DFT results

- La2 Mg1 O6 Sn1 [R3̄, no. 148], (112̄0) slab, slab thickness = 11.4 Å: optB88-vdW ionisation energy 6.07 eV